Calculated properties

compound, space group, system, method, remark, result
ScRhSi2, Pnma, "r2SCAN structure, axes b < a < c", r2SCAN+SOC, -, ballistic conductance per unit area across the (001) plane 0.0877 ×10¹⁵ S/m²; ballistic conductance per unit area across the (100) plane 0.182 ×10¹⁵ S/m²; ballistic conductance per unit area across the (010) plane 0.260 ×10¹⁵ S/m²; ballistic conductance per unit area across the (110) plane 0.248 ×10¹⁵ S/m²; ballistic conductance per unit area across the (101) plane 0.162 ×10¹⁵ S/m²; ballistic conductance per unit area across the (011) plane 0.242 ×10¹⁵ S/m²
TaC (tantalum carbide), Fm3̄m, Bᵢ diffusion, RPBE + harmonic transition-state theory on rescaled r2SCAN geometries and vibrations, "not checked against measurements; most of the impurity would be trapped at vacancies, so a measured diffusivity would be lower", log₁₀[D(100 °C)/(m² s⁻¹)] -24.7; log₁₀[D(400 °C)/(m² s⁻¹)] -16.7; log₁₀[D(800 °C)/(m² s⁻¹)] -13.1; activation energy for diffusion from the Arrhenius slope at 400 °C 1.32 eV; log₁₀ of the diffusivity prefactor in m²/s at 400 °C -6.9
gas-phase ion-pair dissociation e⁻ + ZrO(OH) → Zr(OH)⁺ + O⁻ + e⁻, -, -, ωB97M-V//ωB97X-D3(BJ), not checked against measurements, thermodynamic threshold energy at 0 K 12.26 eV
"Cu(111) surface carrying 9.1 adsorbed sulfur atoms per nm², with no termination before adsorption", -, "removal of one surface atom as Cu(g), surface unit cell of 0.66 nm²", r2SCAN+rVV10, "not checked against measurements; a rebuilt layer, which a real surface needn't reach; an upper bound", "ΔE_removal at the most favorable site found, with any ligands drawn from the surface 4.25 eV"
clean W(110) vs. a-Si₃N₄ bearing 4.3 NH₂/nm² and 4.3 NH/nm², -, "initial uptake of Mo(CO)6 after the inhibitor butyl(dimethylamino)dimethylsilane (100 Pa; a layer with a one-molecule gap in each cell wherever it stays), precursor gas at 10 Pa", transition-state theory on r2SCAN+rVV10 (no better than guessing on published processes), "this method missed its lab check on sticking probabilities; first steps on ideal surfaces, not a film's selectivity; one patch of a glass that a learned potential made; the slab has a lower form; this approach missed its lab check on selectivity; uptake on W(110) is rough", log10(R_W(110)/R_Si₃N₄) for uptake at 150 °C 11.8; log10(R_W(110)/R_Si₃N₄) for uptake at 250 °C 10.3; log10(R_W(110)/R_Si₃N₄) for uptake at 350 °C 9.3
"NH_ads → H_ads + N_ads on Mo₅Si₃(110), Si-terminated", -, -, RPBE//rev-vdW-DF2, not checked against measurements, "reaction energy relative to isolated adsorbed species, without coadsorbate interactions 0.23 eV"
vacancy of Mo in free-standing monolayer MoS2 (2H) under 2% biaxial compression, -, -, r2SCAN+rVV10, such values missed their lab check, ε(−/2−) − E_v 2.12 eV; E_c − ε(−/2−) -0.10 eV; ε(-1/-2) vs. vacuum -3.98 eV
"methylated a-SiO₂ slab modeling SiOCH, bearing 2.8 Si-CH₃ groups and 1.4 OH groups per nm²", -, "reaction [C4H6O2]H* + RuO4 → [C4H6O2]ORuO2(OH)* at a full inhibitor layer of butanoic acid (bound by nPrCOOH + OH* → C4H7O2* + H2O; 0.7 per nm²), 1.45 nm² surface unit cell", optB88-vdW//r2SCAN+rVV10, not checked against measurements; one patch of a glass that a learned potential made; the slab may have a lower form, "transition-state energy referenced to the reactants at infinite separation 0.56 eV; transition-state energy relative to the adsorbed state 1.01 eV; reaction energy with the products still adsorbed, referenced to the separated reactants -0.85 eV"
Ru(cyclo-CH₂CHCHCHCHCH)(CO)₃(ads) on Ru(101̄5), -, -, rev-vdW-DF2, this method missed its lab check, "energy of formation from Ru(s), CH₄(g), H₂O(g) and H₂(g) 7.40 eV"
4H-SiC, P63mc, "B on C's site next to a vacancy of C, 4H polytype, charge -1, on the C site with 4 Si at 1.89 Å", r2SCAN meta-GGA, such values missed their lab check, "initial-state shift in C 1s core-electron binding energy (ΔCEBE) from its perfect-crystal value, for a single atom 2.7 Å from the defect center -0.51 eV; mean C 1s BE shift vs. defect-free bulk in the initial-state approximation (2 atoms 2.8 Å from the defect centre, lower-valued of 2 groups at this distance) -0.59 eV; C 1s BE(defective) − BE(pristine), initial state only, single atom, higher-valued of 2 kinds of site at 2.8 Å from the defect centre -0.54 eV; initial-state C 1s BE shift vs. the perfect crystal (avg. of 2 atoms, 3.3 Å from defect center) 0.12 eV; initial-state shift in C 1s core-electron binding energy (ΔCEBE) from its perfect-crystal value, for a single atom 3.5 Å from the defect center -0.47 eV; initial-state shift in C 1s core-electron binding energy (ΔCEBE) from its perfect-crystal value, for a single atom 4.4 Å from the defect center 0.08 eV"
removal of one neutral chlorine atom from gaseous Si(CF₃)Cl⁻ to leave Si(CF₃)⁻, -, -, ωB97M-V//ωB97X-D3(BJ), not checked against measurements, ΔE_diss(0 K) 4.48 eV
β-Si3N4, P63/m, "interstitial N, charge +2, Cs symmetry, atom: the defect's N, with 1 N and 1 Si as neighbours", r2SCAN meta-GGA, -, ∠N–N–Si 163 degrees
"aqueous conversion of [In(C2H3O3)(H2O)4]²⁺ (octahedral, singlet, ligand bound by 1 alcohol OH and 1 carboxyl O, protonated at coordinated alcohol O) to [In(C2H3O3)(H2O)5]²⁺ (pentagonal bipyramidal, singlet, ligand bound by 2 carboxyl O, protonated at alcohol O)", -, "balanced by liquid water; ligand, in any protonation state: glycolate", r2SCAN-D4/SMD//B3LYP-D4 with no outer waters, not checked against measurements, ΔG° at 25 °C -4.9 kJ/mol
C₂H₂* dissociation to 2 CH* on Ir(111) pre-covered with 23.3 B atoms/nm², -, 1.03 nm² surface supercell, harmonic transition-state theory on r2SCAN+rVV10//rev-vdW-DF2, "the same calculation in rev-vdW-DF2 missed its lab check on clean surfaces' barriers; the surface itself rearranges; the layer rearranges into a higher form than its reference, and a lower one may exist; the saddle has no imaginary mode on a rigid slab; the search may have missed a lower arrangement of the layer", log₁₀ of the forward rate constant k_f (s⁻¹) at 200 °C -3.1; log₁₀ of the forward rate constant k_f (s⁻¹) at 300 °C -0.2; log₁₀ of the forward rate constant k_f (s⁻¹) at 400 °C 1.8
"decomposition SiF₂N(CH₃)₂* → SiFN(CH₃)₂* + F* over Si-terminated PtSi(011), indexed with b < a < c", -, -, optB88-vdW//rev-vdW-DF2, not checked against measurements, "reaction energy relative to isolated adsorbed species, without coadsorbate interactions -0.05 eV"
the gas-phase reaction MgCp2 + HF → MgCpF + CpH, -, -, transition-state theory on r2SCAN-D4//PBE0-D3(BJ), not checked against measurements; the saddle lies below the separated products; the reactants first form a complex; the barrier from the reactants' complex may be much higher, log10 k_eff (s⁻¹) per molecule at 100 Pa co-reactant pressure and 400 °C 6.6